Computed values

Within r²SCAN, orthorhombic LaSO (Cmce) (uniaxial strain ∥ [100]: +1.5%) is found to have a strain energy of 1.550 meV/atom and a uniaxial stress (+ tensile, − compressive) of 1.701 GPa. Within GGA-PBEsol, cubic TiPtSi (F-43m) (at the lattice parameters of HfPtSi) is found to have a lowest zone-center optical phonon frequency (negative if imaginary) of 209.8 1/cm, an average high-frequency dielectric constant of 19.36, a mean long-wavelength refractive index of 4.400 and a refractive index difference ne − no of 0.000.